DFT results

With PET-OMat-S (machine-learned potential), we obtain for the (11-20) surface of Ga2AlAsSb2 [P3m1] (4.3 Å film) a surface energy of 0.39 J/m².

With SevenNet-0 (machine-learned potential), we obtain for the (0 0 1) surface of NiBi2 [C2/m] (thickness t = 21.8 Å) a surface energy of 0.19 J/m².

Calculations on the (11-20) surface of Pb3Sn2S2Se3 [R-3m] (thickness t = 8.6 Å) with PBE yield a surface energy of 0.19 J/m².

Calculations on the (0 0 1) surface of Fe2CoPt [Cmcm] (thickness t = 4.1 Å) with WC (remark: doubtful: it includes the strain energy of another functional's geometry) yield a surface energy of 2.26 J/m².

Calculations on the (010) surface of Ga5As3Sb2 [Cm] (4.2 Å film) with PET-MAD-S 1.6 (machine-learned potential) yield a surface energy of 0.50 J/m².

With vdW-DF-C09, we obtain for the (1 0 0) surface of CaAg [Cmcm] (thickness t = 8.2 Å) a surface energy of 1.05 J/m².

With PET-OMAD-S (machine-learned potential), we obtain for the (1 1 0) surface of Pb5S2Se3 [C2/m] (thickness t = 4.1 Å) a surface energy of 0.46 J/m².

Calculations on the (1 1 0) surface of B2 HfRu (thickness t = 13.6 Å) with PBEsol yield a surface energy of 2.57 J/m².

Calculations on the (1 1 0) surface of fcc Ir (thickness t = 5.5 Å) with PBE yield a surface energy of 2.95 J/m².

Calculations on the (100) surface of SrCu2Sb2 [P4/nmm] (9.0 Å film) with PET-OMAD-S (machine-learned potential) yield a surface energy of 0.63 J/m².

With PBE+D3(BJ), we obtain for the (11-20) surface of Zn2SSe [R3m] (thickness t = 7.8 Å) (remark: doubtful: it includes the strain energy of another functional's geometry) a surface energy of 0.59 J/m².

With r2SCAN, we obtain for the (1 0 0) surface of Ta3WN4 [Imm2] (thickness t = 7.3 Å) a surface energy of 2.94 J/m².

Calculations on the (0 1 0) surface of ZrTi3N4 [C2/m] (thickness t = 6.1 Å) with PET-OMat-S (machine-learned potential) yield a surface energy of 2.53 J/m².

With PBE, we obtain for the (11-20) surface of Pb5S4Se [R-3m] (thickness t = 8.4 Å) (remark: doubtful: it includes the strain energy of another functional's geometry) a surface energy of 0.27 J/m².

Calculations on the (11-20) surface of AgTaO3 [R-3c] (thickness t = 5.5 Å) with LDA (remark: doubtful: it includes the strain energy of another functional's geometry) yield a surface energy of 1.16 J/m².

Calculations on the (1 1 0) surface of RbNaTiF6 [F-43m] (thickness t = 9.0 Å) with PBEsol (remark: doubtful: it includes the strain energy of another functional's geometry) yield a surface energy of 0.28 J/m².

With PW91, we obtain for the (1 0 0) surface of HgGeSe2 [Pmn2_1] (thickness t = 7.8 Å) (remark: doubtful: it includes the strain energy of another functional's geometry) a surface energy of 0.20 J/m².

With PBE, we obtain for the (1 1 0) surface of Cr [Im-3m] (thickness t = 10.1 Å) (remark: doubtful) a surface energy of 3.26 J/m². As measured, Cr (Im-3m) has a mean surface energy of 2.3 J/m² (solid-vapor, at the melting point).

Calculations on the (1 0 0) surface of ZrO2 [Pca2_1] (thickness t = 7.9 Å) with MACE-MPA-0+D3(BJ) (machine-learned potential) (remark: doubtful: the cells may differ in a second way, such as a distortion that only some of them made, so their differences needn't come from the stated change) yield a surface energy of 1.35 J/m². Experimentally, ZrO2 (amorphous) has a mean surface energy of 0.5 J/m² (surface in air, drop solution calorimetry).

With r2SCAN+D4, we obtain for the (0 1 0) surface of GaAl4As5 [Cm] (thickness t = 6.0 Å) (remark: doubtful: it includes the strain energy of another functional's geometry) a surface energy of 0.99 J/m².

Calculations on the (001) surface of Pd2Au [Cmcm] (7.9 Å film) with EAM (force field) yield a surface energy of 1.41 J/m².

Calculations on the (11-20) surface of P2-NaCoO2 [P6_3/mmc] (thickness t = 4.4 Å) with vdW-DF-cx (remark: doubtful: it includes the strain energy of another functional's geometry) yield a surface energy of 1.72 J/m².

With PET-MAD-S 1.6 (machine-learned potential), we obtain for the (1 0 0) surface of α-Nb2C [Pnma] (thickness t = 16.3 Å) a surface energy of 3.20 J/m².

With MACE-MPA-0 (machine-learned potential), we obtain for the (0 1 0) surface of In3Al2GaN6 [Cm] (thickness t = 14.9 Å) a surface energy of 1.30 J/m².

With PBE, we obtain for the (001) surface of Ta3Ge4Si2 [C222] (20.0 Å film) (remark: doubtful: it includes the strain energy of another functional's geometry) a surface energy of 1.67 J/m².

With PET-OMat-S (machine-learned potential), we obtain for the (0001) surface of hexagonal LaCl3 (thickness t = 4.3 Å) a surface energy of 0.07 J/m².

Calculations on the (110) surface of TiAu4 [I4/m] (9.1 Å film) with r2SCAN yield a surface energy of 1.29 J/m².

Calculations on the (0001) surface of beta-Si3N4 (thickness t = 4.4 Å) with PET-OMAD-S (machine-learned potential) yield a surface energy of 2.96 J/m². As measured, Si3N4 (phase not stated) has a mean surface energy of 1.8 J/m² (clean powder).

With LDA (VWN), we obtain for the (0 1 0) surface of WMo [Cmmm] (thickness t = 8.9 Å) (remark: doubtful: it includes the strain energy of another functional's geometry) a surface energy of 3.42 J/m².

With BLYP, we obtain for the (1 0 0) surface of ZrTi4N5 [C2/m] (thickness t = 13.1 Å) (remark: doubtful: it includes the strain energy of another functional's geometry) a surface energy of 2.23 J/m².

Calculations on the (0 0 1) surface of rock-salt LiCl (thickness t = 12.7 Å) with PET-MAD-S 1.6 (machine-learned potential) yield a surface energy of 0.19 J/m².

Calculations on the (1 0 0) surface of SiGeO4 [P2_1] (thickness t = 4.4 Å) with TPSS (remark: doubtful: it includes the strain energy of another functional's geometry) yield a surface energy of 0.45 J/m².